HSE06 ΔSCF on r²SCAN geometries gives a pair made of silicon at the hafnium position and a hydrogen interstitial (Si(Hf)–H(i)) in ordered Hf0.5Zr0.5O2 (Pc) (polar orthorhombic phase, Hf and Zr in alternate (001) planes, charge +1, atom: Si with 6 O at 1.77 to 1.88 Å, part of the defect) (remark: such values missed their lab check; the frozen core may make Si's shifts 10 to 20% too large) a ΔEB(Si 2p) relative to Si_Hf (q = 0) of 0.16 eV.
r²SCAN+rVV10//rev-vdW-DF2 predicts that the reaction Rh(acac)(CO)2* → Rh(CH3C(O)CHC(CH2)O)(CO)2* + H* on Si-terminated MnP-type RhSi(011) (axes b < a < c) (acac: acetylacetonate) (remark: the same calculation in rev-vdW-DF2 missed its lab check) has an activation energy from the adsorbed reactant of 0.33 eV and a transition-state energy referenced to the vapor-phase reactant of -2.96 eV.
r²SCAN on HSE06 geometries gives a missing titanium atom (VTi) in rutile TiO2 (charge -3, spin 1/2, about C1 symmetry, nucleus: Ti with 6 O at 1.75 to 2.14 Å, 1.98 Å from the atom with the most spin) (remark: this charge is never the stable one) an integrated spin magnetization in the atom's Voronoi volume of -0.029 electrons.
ωB97M-V//ωB97X-D3(BJ) predicts that the gas-phase ion-pair formation e⁻ + TaMe → Ta⁺ + CH3⁻ + e⁻ (remark: not checked against measurements; an atom's spin-orbit lowering may be too small) has a 0 K thermochemical threshold energy of 10.13 eV.